Simulation summary

When a (111)-oriented L12 Zn<sub>3</sub>Nb surface (Pm-3m) is calculated with RPBE, the N<sub>2</sub> adsorption energy using the revised PBE functional of Hammer, Hansen and Nørskov is -0.76 eV.